First-principles data

Crystal, Space group, Case, experiment, Theory, Heat of formation [eV per atom]
LiTaS3, "Cmcm, #63", -, -, r²SCAN, -1.17
Li3Ru6Zn2P6, I4mm, -, -, r²SCAN, -0.64
Ho3Ag2F11, Pm, -, -, r²SCAN, -3.64
NaCaP, "Pnma, #62", -, -, r2SCAN+rVV10, -0.98
ThCoSi, "Cmcm, #63", -, -, GGA-PBE, -0.69
Cs2AuBr4, "Cmmm, #65", -, -, r2SCAN+rVV10, -1.28
TiCoP, Pnma, -, -, GGA-PBE, -1.16
BaGa4, "I4/mmm, #139", -, -, r²SCAN, -0.51
K3NiGe5, "R32, #155", -, -, r²SCAN, -0.16
Ti6InPbN, P4mm, -, -, DFT-LDA, -0.62
Si3As4, P-43m, -, -, r²SCAN, -0.05
NaYSi2O4(OH)4, "P1, #1", -, -, r2SCAN+rVV10, -2.39
K2OsTaO6, "P4/mmm, #123", -, -, r²SCAN, -2.20
BiMnO3, C2/c, -, -, r2SCAN+rVV10, -1.75
Cs2PbI4, "I4/mmm, #139", -, -, r2SCAN+rVV10, -1.32
NaInTe2, "I-42d, #122", -, -, HSE, -0.73
UBe, "Cmcm, #63", -, -, r²SCAN, 0.17
Ag3Mg8Al3S14, "P21, #4", -, -, HSEsol, -1.28
Sr7Ni2O12, R32, -, -, r2SCAN+U, -2.25
Ca4P2Te, "R-3m, #166", -, -, HSE, -1.40
K2FeIO6, "P-3m1, #164", -, -, r2SCAN+U, -1.20
ordered Sn0.1Ge0.8Si0.1, "Cm, #8", -, -, r²SCAN, 0.03
Ba2NiPoO6, "Fm-3m, #225", -, -, PBE0, -1.81
ferroelectric potassium dihydrogen arsenate, -, -, KH2AsO4 (I-42d): formation enthalpy -271.5 kcal/mol (298 K), r2SCAN+rVV10, -1.51
Sr2TeI2, P-3m1, -, -, r2SCAN+rVV10, -1.97
MoCr2Co2Be18, "Fd-3m, #227", -, -, r²SCAN, -0.10
Hf3V2Si3, "P63/mcm, #193", -, -, r²SCAN, -0.79
NaTlS3, "Cmc21, #36", no spin, -, r2SCAN+rVV10, -0.53
InGaTe2I2, "P3m1, #156", -, -, r2SCAN+rVV10, -0.48
RuO2, Pnma, no spin, "RuO2 (tetragonal, P42/mnm): formation enthalpy -305 kJ/mol, or -1.054 eV/atom (298 K)", r²SCAN, -1.06
Li3BO3 (lithium orthoborate), "P63/m, #176", -, -, r²SCAN, -2.35
LaNi2Al3, Cmcm, -, -, r²SCAN, -0.53